- tetragonal ordered Hf0.5Ti0.5Sn2Al3 (I-42m, No. 121), lattice fixed to that of HfTiGa4Al6: r2SCAN calculated E_gap 0.0 eV